First-principles data

[HSE03] WSeTe, sheet, two layers, parallel, Se over a hollow: computed energy band gap = 0.95 eV
[vdW-DF-cx] MnFe2Ni in Pmmm, orthorhombic: E_form = 0.10 eV atom⁻¹